Calculated properties

Crystal & Space group & Case & Method & Result \\
\hline
cubic cobalt nickel zinc germanide CoNiZnGe & F-43m & neutral point defect Ge_Ni, 32-site supercell, all Δμ = 0 relative to the elemental phases & PET-OMat-S (machine-learned potential) & defect formation energy 2.42 eV \\
monoclinic Pb4SnSe4Te & Cm & - & HSE & shortest distance between two atoms 3.019 Å \\